Simulation summary

BaAl2SnO6 (I-42m) by DFT-PBEsol => hole mass (harmonic mean over directions) 0.947 m_e